Calculated properties

thermal ALD of Ru on Ru(0001) from Ru(CH2CHCH2)2(cod), then CH3CH2I, then H2, doses: 10 Pa for 2 s then 100 Pa for 10 s then 100 Pa for 10 s, with 5 s purges, cod: 1,5-cyclooctadiene; a mean-field microkinetic model on r²SCAN+rVV10//rev-vdW-DF2 (worse than guessing on published processes) (remark: this model missed its lab check; the model has no sink for the precursor's carbon, so any that stays limits growth; no growth of Ru; that may be false, as this functional puts deposition too far uphill); net growth per cycle of ruthenium at a deposition temperature of 200 °C 0.00 atoms/nm²